Computed values

- zinc blende AlN doped with 33.3% Y on the cation sites, σ = 0, single SQS configuration, Al32Y16N48: r2SCAN+rVV10 average volume per cation 25.13 Å3
- initially bare TiN(100), then modified (added Cl: 5.6 per nm²), recoil ejection of Cl from the surface, kick along the outward normal to the Cl atom, which has 1 Cl-Ti bond to the surface and is outermost, 0.71 nm² cell at 0 K: r²SCAN (remark: not checked against measurements) energy to remove a neutral Cl atom to infinity without relaxation 4.24 eV
- a-InGaZnO4 obtained at a quenching rate of 3 K ps⁻¹, O atom (bonded to 1 In and 2 Ga at 1.84 to 2.15 Å), undefected host, quenched structure no. 2: LAK on r2SCAN geometries (remark: such values missed their lab check; a learned potential made the glass) NQCC C_Q for ¹⁷O 4.76 MHz
- wurtzite Al0.67Sc0.33N(0001) film sandwiched between Al-terminated RhAl(001) electrodes under short-circuit conditions, single-domain ordered alloy film of 8 cation planes, less abundant cation in zigzag chains, atomically sharp contacts to CsCl-type RhAl strained to the film: r2SCAN+rVV10 (remark: not checked against measurements) second in-plane principal strain ε2 of the electrode lattice-matched to the film (tension positive) -5.3 %, principal strain ε_max of the electrode constrained to the film lattice (negative if compressive) -1.1 %